Simulation summary

[rev-vdW-DF2] Sn4SSe2Te (#6): ρ = 5.821 g/cc, avg. NN distance rNN = 2.763 Å, cell parameter a = 4.594 Å, b = 4.212 Å, unit-cell edge length c = 11.68 Å, lattice parameter β (conventional cell) = 90.11 degrees
[DFT (PBE)] LaGdPt2Bi2 (#115), superlattice with a 1 + 1 repeat: ρ = 11.25 g/cc, avg. NN distance rNN = 2.968 Å, cell parameter a = 4.867 Å, unit-cell edge length c = 6.881 Å, average bond length from Gd to its 4 closest atoms = 2.943 Å, average bond length from La to its 4 closest atoms = 3.018 Å
[DFT (r2SCAN)] Sn2TeS3 (#5): ρ = 3.959 g/cc, avg. NN distance rNN = 2.473 Å, cell parameter a = 11.60 Å, b = 6.008 Å, unit-cell edge length c = 6.324 Å, lattice parameter β (conventional cell) = 118.6 degrees
[DFT (PBEsol)] BaPbTi2O6 (#26), superlattice with a 2 + 2 repeat: ρ = 7.090 g/cc, avg. NN distance rNN = 2.033 Å, cell parameter a = 3.933 Å, b = 11.25 Å, unit-cell edge length c = 5.677 Å, average bond length from Ba to its 12 closest atoms = 2.819 Å
[DFT (PBEsol)] NiB (Pnma): ρ = 7.332 g/cc, avg. NN distance rNN = 1.947 Å, cell parameter a = 5.421 Å, b = 2.959 Å, unit-cell edge length c = 3.925 Å, average bond length from Ni to its 7 closest atoms = 2.135 Å [measured: NiB (orthorhombic, Cmcm): density = 7.17 g/cm³ (theoretical density from lattice)]
[DFT (PBE)] InSn (#129), superlattice with a 2 + 2 repeat: ρ = 6.904 g/cc, avg. NN distance rNN = 3.271 Å, cell parameter a = 3.271 Å, unit-cell edge length c = 10.50 Å, average bond length from In to its 12 closest atoms = 3.444 Å, average bond length from Sn to its 12 closest atoms = 3.402 Å
[DFT (PBEsol)] TaNbCN (P-6m2), 2 + 2 superlattice: ρ = 11.35 g/cc, avg. NN distance rNN = 2.215 Å, cell parameter a = 2.979 Å, unit-cell edge length c = 11.42 Å, average bond length from N to its 6 closest atoms = 2.238 Å, average bond length from C to its 6 closest atoms = 2.232 Å
[DFT (PBE)] PdRuFe4 (#67), superlattice with a 2 + 2 repeat: ρ = 9.185 g/cc, avg. NN distance rNN = 2.476 Å, cell parameter a = 2.912 Å, b = 4.293 Å, unit-cell edge length c = 24.93 Å, average bond length from Ru to its 14 closest atoms = 2.747 Å
[DFT (PBE)] In2Ga2AsSb3 (#25): ρ = 5.332 g/cc, avg. NN distance rNN = 2.667 Å, cell parameter a = 4.454 Å, b = 8.949 Å, unit-cell edge length c = 6.323 Å, average bond length from Ga to its 4 closest atoms = 2.675 Å
[DFT (PBEsol)] ScInN2 (#156), superlattice with a 1 + 1 repeat: ρ = 5.303 g/cc, avg. NN distance rNN = 2.107 Å, cell parameter a = 3.531 Å, unit-cell edge length c = 5.444 Å, average bond length from In to its 4 closest atoms = 2.153 Å, average bond length from Sc to its 4 closest atoms = 2.099 Å
[DFT (r2SCAN)] Cs4PdPtC4 (#164), superlattice with a 2 + 2 repeat: ρ = 4.968 g/cc, avg. NN distance rNN = 2.237 Å, cell parameter a = 5.688 Å, unit-cell edge length c = 21.02 Å, average bond length from Pd to its 2 closest atoms = 2.009 Å, average bond length from Pt to its 2 closest atoms = 1.981 Å
[DFT (PBE)] HfGeSi (#22): ρ = 9.069 g/cc, avg. NN distance rNN = 2.685 Å, cell parameter a = 5.148 Å, b = 8.792 Å, unit-cell edge length c = 9.035 Å, average bond length from Hf to its 10 closest atoms = 2.860 Å
[DFT (PBE)] Ti2TaNbMo4 (P21/m), 2 + 2 superlattice: ρ = 9.520 g/cc, avg. NN distance rNN = 2.720 Å, cell parameter a = 2.826 Å, b = 8.823 Å, unit-cell edge length c = 10.61 Å, lattice parameter β (conventional cell) = 96.69 degrees
[DFT (PBEsol)] Y3SiGeF (#25), superlattice with a 1 + 1 repeat: ρ = 4.680 g/cc, avg. NN distance rNN = 2.581 Å, cell parameter a = 3.731 Å, b = 3.986 Å, unit-cell edge length c = 9.221 Å, average bond length from Si to its 8 closest atoms = 2.968 Å
[DFT (PBEsol)] InGaAl2AsP2Sb (Pm), 3 + 3 superlattice: ρ = 4.260 g/cc, avg. NN distance rNN = 2.444 Å, cell parameter a = 7.071 Å, b = 4.093 Å, unit-cell edge length c = 20.09 Å, lattice parameter β (conventional cell) = 90.02 degrees
[DFT (PBEsol)] CdMgZn2Se2S2 (#156), superlattice with a 4 + 4 repeat: ρ = 4.412 g/cc, avg. NN distance rNN = 2.420 Å, cell parameter a = 4.012 Å, unit-cell edge length c = 26.43 Å, average bond length from S to its 4 closest atoms = 2.431 Å, average bond length from Se to its 4 closest atoms = 2.503 Å
[DFT (PBE)] Mg4SSe2Te (#121): ρ = 3.128 g/cc, avg. NN distance rNN = 2.551 Å, cell parameter a = 6.057 Å, unit-cell edge length c = 12.01 Å, average bond length from Mg to its 4 closest atoms = 2.619 Å
[DFT (PBE)] KLiClI (#160): ρ = 2.867 g/cc, avg. NN distance rNN = 2.983 Å, cell parameter a = 4.359 Å, unit-cell edge length c = 22.01 Å, average bond length from K to its 6 closest atoms = 3.311 Å
[DFT (PBE)] Sc2TaNbO8 (#51), superlattice with a 2 + 2 repeat: ρ = 5.595 g/cc, avg. NN distance rNN = 2.010 Å, cell parameter a = 6.931 Å, b = 3.136 Å, unit-cell edge length c = 13.43 Å, average bond length from Ta to its 6 closest atoms = 2.012 Å
[DFT (PBE)] NiWNb2Mo4 (#123), superlattice with a 1 + 1 repeat: ρ = 10.63 g/cc, avg. NN distance rNN = 2.737 Å, cell parameter a = 4.485 Å, unit-cell edge length c = 6.305 Å, average bond length from Ni to its 8 closest atoms = 2.749 Å, average bond length from W to its 8 closest atoms = 2.733 Å
[DFT-LDA] AgPtCuAl (#123), superlattice with a 2 + 2 repeat: ρ = 11.79 g/cc, avg. NN distance rNN = 2.635 Å, cell parameter a = 3.895 Å, unit-cell edge length c = 14.61 Å, average bond length from Pt to its 12 closest atoms = 2.660 Å, average bond length from Ag to its 12 closest atoms = 2.737 Å
[DFT (PBEsol)] ZnCdSeTe (#156), superlattice with a 3 + 3 repeat: ρ = 5.715 g/cc, avg. NN distance rNN = 2.567 Å, cell parameter a = 4.274 Å, unit-cell edge length c = 21.18 Å, average bond length from Cd to its 4 closest atoms = 2.681 Å, average bond length from Zn to its 4 closest atoms = 2.579 Å
[DFT (PBEsol)] CsSnClIBr (Pmmm), 2 + 2 superlattice: ρ = 4.269 g/cc, avg. NN distance rNN = 3.101 Å, cell parameter a = 4.388 Å, b = 8.032 Å, unit-cell edge length c = 21.80 Å, average bond length from I to its 2 closest atoms = 3.120 Å
[DFT (PBEsol)] MoWO6 (P21/m), 2 + 2 superlattice: ρ = 5.597 g/cc, avg. NN distance rNN = 1.816 Å, cell parameter a = 3.972 Å, b = 5.297 Å, unit-cell edge length c = 10.60 Å, lattice parameter β (conventional cell) = 90.01 degrees
[DFT (PBE)] VGeSi (F222): ρ = 6.078 g/cc, avg. NN distance rNN = 2.523 Å, cell parameter a = 4.686 Å, b = 8.282 Å, unit-cell edge length c = 8.541 Å, average bond length from V to its 10 closest atoms = 2.656 Å
[DFT (PBEsol)] SnPbSeTe (#10), superlattice with a 1 + 1 repeat: ρ = 7.435 g/cc, avg. NN distance rNN = 3.062 Å, cell parameter a = 7.586 Å, b = 4.382 Å, unit-cell edge length c = 7.590 Å, lattice parameter β (conventional cell) = 109.5 degrees
[DFT-LDA] TaNbW2Mo2 (Aem2), 2 + 2 superlattice: ρ = 14.54 g/cc, avg. NN distance rNN = 2.700 Å, cell parameter a = 6.328 Å, b = 4.492 Å, unit-cell edge length c = 13.39 Å, average bond length from Ta to its 8 closest atoms = 2.757 Å
[DFT (r2SCAN)] Sn2Pb2Se2TeS (#123), superlattice with a 3 + 3 repeat: ρ = 6.888 g/cc, avg. NN distance rNN = 3.004 Å, cell parameter a = 4.364 Å, unit-cell edge length c = 36.82 Å, average bond length from Te to its 6 closest atoms = 3.122 Å, average bond length from S to its 6 closest atoms = 3.039 Å
[DFT (PBEsol)] Nb2CN (#129): ρ = 8.179 g/cc, avg. NN distance rNN = 2.198 Å, cell parameter a = 3.115 Å, unit-cell edge length c = 8.866 Å, average bond length from Nb to its 6 closest atoms = 2.207 Å
[PBE+D3(BJ)] MoReS2TeSe (#6), superlattice with a 2 + 2 repeat: ρ = 8.033 g/cc, avg. NN distance rNN = 2.461 Å, cell parameter a = 5.648 Å, b = 3.225 Å, unit-cell edge length c = 25.17 Å, lattice parameter β (conventional cell) = 94.18 degrees
[DFT (PBE)] TaMoAs2 (P21/m): ρ = 10.28 g/cc, avg. NN distance rNN = 2.554 Å, cell parameter a = 6.114 Å, b = 3.454 Å, unit-cell edge length c = 6.529 Å, lattice parameter β (conventional cell) = 90.64 degrees
[PBE+D3(BJ)] MoReS2Te2 (#8): ρ = 8.341 g/cc, avg. NN distance rNN = 2.492 Å, cell parameter a = 12.93 Å, b = 3.267 Å, unit-cell edge length c = 5.736 Å, lattice parameter β (conventional cell) = 98.66 degrees